Computed values

La2NiRuO6 (space group P21/c), (010) surface, 8.5 Å film / HISS / computed band gap Eg 2.77 eV